Calculated properties

1. fluorinated monoclinic HfO2(-111) with a surface F density of 18.3 × 10¹⁴ cm⁻², N atom (bonded to 2 C and Hf, and to Hf of the surface) of intact adsorbed Hf(NEtMe)4, coverage 0.76 per nm²: r2SCAN ΔSCF on r2SCAN+rVV10 geometries (remark: its lab check passed, but had no case like this; the surface is metastable, as it has a lower form; a bond of the surface opens) core-level N 1s binding energy (from the vacuum level of the adsorbate-free surface, calibrated to one measured line) 405.08 eV
2. adsorbate-free β-Si3N4(10-10), surface N atom (bonded to 4 Si; 1.9 Å below the adsorbate-free surface's top heavy atom; one of 3 alike) beside intact adsorbed SiMe3(NMe2), coverage 0.76 per nm²: HSE06 ΔSCF on r2SCAN+rVV10 geometries (remark: its lab check passed, but had no case like this; a bond of the surface opens) core-level N 1s binding energy (from the vacuum level of the adsorbate-free surface, calibrated to one measured line) 404.20 eV, core-level N 1s binding-energy shift (relative to the substrate's own line) 0.62 eV
3. α-cristobalite SiO2(101) with 4.9 single silanols per nm², N atom (in C7H14HfN3; bonded to 2 H, N and Hf) of the adsorbed product of the step O-Hf(C5H5)(NMe2)2* + N2H4 → O-Hf(C5H5)(NMe2)(NHNH2)* + HNMe2 (earlier: HfCp(NMe2)3 binds at O-H and loses NMe2 as HNMe2), coverage 0.61 per nm²: r2SCAN ΔSCF on r2SCAN+rVV10 geometries (remark: its lab check passed, but had no case like this; the product may have lower forms) core-level N 1s binding energy (from the vacuum level of the adsorbate-free surface, calibrated to one measured line) 406.76 eV